TlCaCeBr6 in P-31c / HSE / calculated direct gap Eg^dir: 4.60 eV
TlPHS3 in C2/m / r²SCAN / effective mass of electrons: 0.47 mₑ